Simulation summary

monoclinic ZnIn2S2Se2 [C2] / HSE06 hybrid DFT / cell volume per atom 26.2 Å^3/atom
cubic Ba2HfPtO6 [Fm-3m] / rSCAN / cell volume per atom 13.6 Å^3/atom